Computed values

## HfTiMoN3 in I4mm
revTPSS results
remark: doubtful: the k-mesh, or the interpolation on it, may be too coarse
density of states within about 0.2 eV of the Fermi level: 0.386 states/eV per atom